Simulation summary

With HSE03+SOC, we obtain for BaSn$_{4}$Sb$_{2}$ (R-3m) (remark: doubtful) a density of states within about 0.4 eV of the Fermi energy of 0.506 states/eV per atom.
With r2SCAN, we obtain for a Ni atom occupying a Cu lattice site (Ni$_{\mathrm{Cu}}$) in L12 Pd$_{3}$Cu (1 out of 8) (remark: doubtful) a density of states within about 0.4 eV of the Fermi energy of 1.143 states/eV per atom.
Calculations on a Ti atom occupying a W lattice site (Ti$_{\mathrm{W}}$) in NbWMo$_{2}$ (F-43m) (1 out of 8) with PBEsol yield a density of states within about 0.4 eV of the Fermi energy of 0.540 states/eV per atom.
Calculations on Pt4S4Se3Te (Pm) with mBEEF yield a density of states within about 0.4 eV of the Fermi energy of 0.150 states/eV per atom.
With mBEEF, we obtain for Si substituting for In (next to 1 As and 5 Sb) in In7As3Sb4 (C2/m) (1 in 21) a density of states within about 0.4 eV of the Fermi energy of 0.490 states/eV per atom.
Calculations on a Pt atom occupying a Ni lattice site (Pt$_{\mathrm{Ni}}$) in Ir$_{3}$Ni (P4/mmm) (1 out of 8) with TM yield a density of states within about 0.4 eV of the Fermi energy of 1.140 states/eV per atom.
With r2SCAN, we obtain for HfZrTiNi (I4/mmm) a density of states within about 0.4 eV of the Fermi energy of 1.056 states/eV per atom and a Hf$_{2}$TiNi–Zr$_{2}$TiNi mixing energy (P4/mmm endmembers as reference) of 2.314 meV/atom.
Calculations on Ni$_{3}$Bi$_{2}$Se$_{2}$ (I2$_{1}$3) with LDA yield a density of states within about 0.4 eV of the Fermi energy of 0.378 states/eV per atom.
With LDA, we obtain for Zr$_{3}$TiTe$_{8}$ (C2/m) a density of states within about 0.4 eV of the Fermi energy of 0.381 states/eV per atom.
With AM05, we obtain for neutral B in an interstitial position (B$_{\mathrm{i}}$) in Zr$_{3}$RhCu$_{2}$Al$_{3}$ (P31m) (27-atom simulation cell) a density of states within about 0.4 eV of the Fermi energy of 0.664 states/eV per atom.
Calculations on Ti$_{2}$NAs (P6$_{3}$/mmc) with HSE12s yield a density of states within about 0.4 eV of the Fermi energy of 0.271 states/eV per atom.
Calculations on Nb$_{2}$Mo$_{5}$W (Immm) with OFR2 yield a density of states within about 0.4 eV of the Fermi energy of 0.505 states/eV per atom and a NbMo$_{3}$–NbW$_{3}$ mixing energy (Immm endmembers as reference) of 4.676 meV/atom.
With PBEsol, we obtain for a Cr atom occupying a Ca lattice site (Cr$_{\mathrm{Ca}}$) in CaCu$_{2}$O$_{3}$ (Pmmn) (1 out of 8) (remark: doubtful: the cells may be in different spin or electronic states, so their differences needn't come from the stated change) a density of states within about 0.4 eV of the Fermi energy of 0.334 states/eV per atom.
With r2SCAN, we obtain for a neutral Ga-on-Mn antisite (Ga$_{\mathrm{Mn}}$) in Cu$_{2}$MnGaSe$_{4}$ (I-42m) (32-atom simulation cell) a density of states within about 0.4 eV of the Fermi energy of 0.389 states/eV per atom, an electron spin polarization in an energy window around E$_{F}$ of 45.47 %, a total spin moment per cell of 12.04 Bohr magnetons and a maximum local spin moment of 4.267 Bohr magnetons.
With HSE06, we obtain for neutral interstitial Cu (Cu$_{\mathrm{i}}$) in YNiCuSi$_{2}$ (I-4m2) (25-atom simulation cell) a density of states within about 0.4 eV of the Fermi energy of 0.272 states/eV per atom.
With BEEF-vdW, we obtain for Ga substituting for Si (site 2 of 2) in MoSi3C4 (Pmm2) (8.33% Ga) a density of states within about 0.4 eV of the Fermi energy of 0.340 states/eV per atom.
With GAM, we obtain for a neutral Rh monovacancy (V$_{\mathrm{Rh}}$) (site 1 of 2) in MgRh$_{2}$BiO$_{6}$ (R3) (40-atom simulation cell) (remark: doubtful: the average over energy may be far from the value at the Fermi level itself, and can even change the other way) a density of states within about 0.4 eV of the Fermi energy of 0.303 states/eV per atom.
Calculations on a Pb atom occupying an Al lattice site (Pb$_{\mathrm{Al}}$) in Zr$_{2}$ZnAl (I4/mmm) (1 out of 8) with r2SCAN+rVV10 yield a density of states within about 0.4 eV of the Fermi energy of 0.686 states/eV per atom.
Calculations on ZrTiGe (Ima2) with rMS-RPBEl yield a density of states within about 0.4 eV of the Fermi energy of 0.650 states/eV per atom.
With r2SCAN+SOC, we obtain for a neutral Pt monovacancy (V$_{\mathrm{Pt}}$) in Pt$_{2}$Pd$_{8}$Sn (P-1) (33-atom simulation cell) a density of states within about 0.4 eV of the Fermi energy of 1.075 states/eV per atom.
With PBEsol, we obtain for an Au atom occupying a Nb lattice site (Au$_{\mathrm{Nb}}$) in cubic Laves phase NbCr$_{2}$ (1 out of 8) a density of states within about 0.4 eV of the Fermi energy of 1.008 states/eV per atom.
With PBEsol, we obtain for a Sc atom occupying a Ti lattice site (Sc$_{\mathrm{Ti}}$) in Ti$_{3}$Ir$_{2}$In$_{3}$ (P-62m) (1 out of 9) a density of states within about 0.4 eV of the Fermi energy of 0.514 states/eV per atom.
With r2SCAN, we obtain for a neutral Mg vacancy in MgZrCo2 (Fm-3m) (32-atom cell) a density of states within about 0.4 eV of the Fermi energy of 0.494 states/eV per atom.
With rVV10, we obtain for a neutral Hg vacancy in HgP2 (P-3m1) (27-atom cell) a density of states within about 0.4 eV of the Fermi energy of 0.041 states/eV per atom.